Simulation summary

With optB86b-vdW on r2SCAN geometries, we obtain for dissolved Ge in NiAl [Pm-3m] (rich limits set by the pure elements or spontaneous vacancies, ignoring other compounds) (remark: the same calculation in r2SCAN missed its lab check; this route is in doubt) an activation energy for Ni-vacancy-mediated diffusion at equilibrium under Ni-rich conditions, referenced to the most stable site of 6.12 eV, an equilibrium Ea for Al-vacancy-assisted diffusion from the ground-state site, Ni-rich of 2.42 eV, an equilibrium Ea for Ni-vacancy-assisted diffusion from the ground-state site, Al-rich of 2.93 eV and an activation energy for Al-vacancy-mediated diffusion at equilibrium under Al-rich conditions, referenced to the most stable site of 3.48 eV.